Simulation summary

## In₂ZnPt₂(0001) surface (space group No. 164)
r2SCAN results
vacuum work function: 4.2 eV

## Zr₃S(110) surface (space group No. 86)
r2SCAN results
vacuum work function: 3.1 eV

## Ni5Zn2Si (space group I4/mmm), (114) surface, no spin
r2SCAN results
vacuum work function: 4.9 eV

## Al₆Ga₂Co(0001) surface (space group No. 189), spin-unpolarized
r2SCAN results
vacuum work function: 4.2 eV

## Sn₂Pd₅Mn₃(01-12) surface (space group No. 166)
r2SCAN results
vacuum work function: 4.2 eV

## TiTaSi (space group Fddd), (100) surface
r2SCAN results
vacuum work function: 4.3 eV

## Al₂CoMn(111) surface (space group No. 139)
r2SCAN results
vacuum work function: 4.2 eV

## EuGe2-type SrGe₂(01-11) surface
r2SCAN results
vacuum work function: 3.7 eV

## C14 Laves phase Au₂K(0001) surface
r2SCAN results
vacuum work function: 2.7 eV

## antiperovskite PtFe₃N(111) surface
r2SCAN results
vacuum work function: 5.3 eV

## Be₄Ti(100) surface (space group No. 139)
r2SCAN results
vacuum work function: 4.7 eV

## Sn₂Ba₃(0001) surface (space group No. 148)
r2SCAN results
vacuum work function: 2.2 eV